Calculated properties

formula & symmetry & case & method & remark & result \\
\hline
CuBr bulk & F-43m & etch reaction CuBr(s) + PMe3(g) → CuBr(PMe3)(g) & ωB97M-V//r2SCAN+rVV10 & only r2SCAN+rVV10 has a lab check's verdict & total reaction energy per atom removed 0.19 eV \\
the aqueous equilibrium [Cr(H2O)6]³⁺ + Br⁻ ⇌ [CrBr(H2O)5]²⁺ + H2O & - & - & ωB97M-V/SMD//B3LYP-D4 with no outer waters & this method missed its lab check; the method's mean absolute error on like measurements is 9.3 log units & log10 of the stability constant at 25 °C 7.9; standard-state reaction Gibbs free energy (25 °C) -44.9 kJ mol⁻¹ \\
alpha-quartz silicon dioxide & P3$_{2}$21 & S–Zr complex ($\mathrm{S_{O}}$–$\mathrm{Zr_{Si}}$), charge +3, C1 symmetry, local vibrational mode: the only one, mainly a stretch of O-S, in a phonon gap & PBEsol at r2SCAN's lattice & its lab check passed, but had no case like this; may lie within the host's longitudinal optical band & harmonic vibrational wavenumber 867 cm⁻¹ \\
rutile TiO2 & P42/mnm & Ru on Ti's site, net spin 2 μB at charge +2 and 3 μB at charge +1 & DD-r2SCAN & depends on the cell's size; such barriers missed their lab check, and real ones can be far lower & classical barrier for electron capture at charge state +2 (configuration-coordinate diagram) 1.05 eV \\
CuAu-I ordered In$_{0.5}$Ga$_{0.5}$As & - & Zn–vacancy complex ($\mathrm{Zn_{Ga}}$–$\mathrm{V_{As}}$), ordered alloy, ground-state structure in each charge state & HSE06 hybrid DFT & not checked against measurements & Ω$_{rel}$ for q = +2 with E$_{F}$ at the valence-band maximum 24.1 Å3; defect relaxation volume in charge state +2 at E$_{F}$ = E$_{CBM}$ 57.4 Å3; biaxial strain coefficient of the formation energy ((001) plane, tensile strain positive) in charge state +2, Fermi energy at the valence-band maximum -176 meV/%; strain coefficient of the formation energy (tension positive) for uniaxial loading along [100] of the tetragonal cell with free lateral relaxation, most negative or least positive over orientations, charge +2, Fermi level at E$_{V}$ -112 meV/%; upper limit over orientations of the formation energy vs. tensile strain slope, [100] uniaxial stress in the tetragonal setting, charge +2, Fermi energy at the valence band edge -60 meV/% \\
an O vacancy near the interface of amorphous Al2O3 on monolayer MoS2 & - & 6.2 Å into the amorphous Al2O3 from interface 1, total charge 0, reaction: the O vacancy + H2 → 2 H on its cations & HSE06+D3(BJ) & one path at one site in one model; may include a change elsewhere in the stack; more than one step, with one saddle converged; not checked against measurements & reverse reaction barrier 2.92 eV \\
5-layer stack of InSe in AbbA BccB CaaC BccB CaaC stacking & - & stacking order: bottom → top, anions: uppercase & rev-vdW-DF2 & not checked against measurements; sensitive to the choice of valence shells & interlayer distance between the facing atomic planes of layers 1 and 2 from the bottom 3.010 Å; interlayer distance between the facing atomic planes of layers 2 and 3 from the bottom 3.004 Å; interlayer distance between the facing atomic planes of layers 3 and 4 from the bottom 3.004 Å; interlayer distance between the facing atomic planes of layers 4 and 5 from the bottom 3.010 Å \\
the reaction Ni(CH2CHCH2)(Cp)* → Ni(CH2CHCH2)* + (Cp)* on Ni-terminated δ-Ni2Si(100) (axes b < a < c) precovered with 22.9 Ni per nm² & - & 1.05 nm² cell & harmonic transition-state theory on RPBE//rev-vdW-DF2 & an adsorbate's ring lies on the surface, and has nearly left its metal; an adsorbed state may be short-lived; the program warned about an electronic state; may be too fast, as any rise to the separated fragments isn't counted & log10 of the forward rate constant in s⁻¹ at 200 °C 10.0; log10 of the forward rate constant in s⁻¹ at 300 °C 10.4; log10 of the forward rate constant in s⁻¹ at 400 °C 10.7 \\
HCl* → Cl* + H* bond scission on Si-terminated NiSi$_{2}$ (111) pre-covered with 9.5 Cl nm⁻² & - & surface cell area 1.15 nm² & harmonic transition-state theory on RPBE//rev-vdW-DF2 & the surface itself rearranges; the layer rearranges into a higher form than its reference, and a lower one may exist & log10 of the forward rate constant in s⁻¹ at 200 °C -8.4; log10 of the forward rate constant in s⁻¹ at 300 °C -4.9; log10 of the forward rate constant in s⁻¹ at 400 °C -2.5; log10 of the reverse rate coefficient in s⁻¹ per surface site at 300 °C, for unit coverages of the reacting species 2.9; log10 of the reactive uptake coefficient at 300 °C, excluding site blocking by the layer -19.4 \\
isolated Rh atom dissolved in low-density a-SiO$_{2}$ & - & charge q = +1, E$_{F}$ − E$_{VBM}$ = E$_{g}$/2, mean of the per-cell minimum-energy sites & DD-PBE0 on r2SCAN geometries & not checked against measurements; the glass is a bond-switching model & solution energy relative to a free Rh atom -2.01 eV \\
wurtzite CdSe (P63mc) with In on 6.25% of the Cd sites (1.1×10²¹ cm⁻³) & - & periodic array of neutral dopants, at the undoped r2SCAN+rVV10 lattice, no spin-orbit coupling & HSE06 on r2SCAN geometries & this method missed its lab check & calculated change in E$_{g}$ on adding as many electrons to the undoped host in jellium -0.128 eV; absorption-edge upshift ΔE (undoped host + jellium, same electron concentration n) 1.534 eV; electron effective mass from the plasma frequency (undoped host in jellium, same n) 0.433 m_0; unscreened Drude plasma energy with the dopants replaced by jellium at the same free-electron density 1.87 eV \\
amorphous 3:1:1 indium-gallium-zinc oxide & - & O atom (neighbours In at 2.09 Å (which has 5 O), In at 2.14 Å (5 O), Zn at 2.21 Å (4 O), In at 2.21 Å (5 O); 2.48 Å from the defect) at an O vacancy with one H 2.9 Å away (charge -1; as H on metal; the missing O was bonded to 2 In, 1 Ga and 1 Zn; the metals nearest to the vacant site are Ga at 1.4 Å, In at 2.0 Å, In at 2.2 Å, Zn at 2.4 Å and Ga at 3.2 Å) & HSE06 on r2SCAN geometries & such values missed their lab check; a learned potential made the glass; the structure isn't a minimum in HSE06; it may ionize in a larger cell; metals trap two of the electrons, and in HSE06 such forms are almost never as stable as charge +1 & C_Q (e²qQ/h) of ¹⁷O 3.47 MHz; asymmetry parameter η of the electric field gradient tensor 0.52 \\